{"compound": "bare tungsten(110) versus amorphous SiO2, OH coverage 4.1 nm⁻²", "system": "initial uptake of (cyclopentadienyl)tris(dimethylamido)hafnium after the inhibitor thiophene (100 Pa; a full layer wherever it stays), gas-phase precursor at a pressure of 10 Pa", "method": "transition-state theory on optB88-vdW//r2SCAN+rVV10 (no better than guessing on published processes)", "remark": "r2SCAN+rVV10 missed its lab check on sticking probabilities; first steps on ideal surfaces, not a film's selectivity; one patch of a glass that a learned potential made; the slab has a lower form; this approach missed its lab check on selectivity; uptake on W(110) is rough", "log10 of the ratio of the uptake rate on W(110) to that on SiO2 at 150 °C": -10.4, "log10 of the ratio of the uptake rate on W(110) to that on SiO2 at 250 °C": -10.6, "log10 of the ratio of the uptake rate on W(110) to that on SiO2 at 350 °C": -10.6}